Calculations on an In atom (bonded to 5 O; 3.17 Å from the defect) at interstitial H (charge -1; as a hydroxyl; nearest metals Ga at 2.3 Å, Ga at 2.5 Å, In at 2.7 Å, In at 2.9 Å and Ga at 2.9 Å) in InGaZnO4 quenched into the amorphous state at 3 K ps⁻¹ with r2SCAN meta-GGA (remark: such values missed their lab check, which had only other elements; a learned potential made the glass; it may ionize in a larger cell; metals trap two of the electrons, and in HSE06 such forms are almost never as stable as charge +1; includes a lasting rearrangement of the glass) yield a QCC C_Q for In-115 of 333 MHz and an electric-field-gradient (EFG) asymmetry η of 0.66.
Calculations on an In atom (bonded to 5 O at 2.04 to 2.26 Å) in In-Ga-Zn oxide (amorphous, 3:1:2 metal atomic ratio) (no defects, quench #6) with r²SCAN with semicore states (remark: such values missed their lab check, which had only other elements; a learned potential made the glass) yield a QCC C_Q for In-115 of 175 MHz.